Ga2TeSe [P3m1] | PET-OMat-S+D3(BJ) (machine-learned potential) | energy of formation: -0.4 eV/atom